Calculated properties

| Formula | Theory | Remark | Thermochemical threshold at 0 K [eV] |
|---|---|---|---|
| the gas-phase dissociative electron attachment e⁻ + SiMe2(OiPr) → SiMe(OiPr)⁻ + CH3 | CCSD(T)//ωB97X-D3(BJ) | not checked against measurements | 2.04 |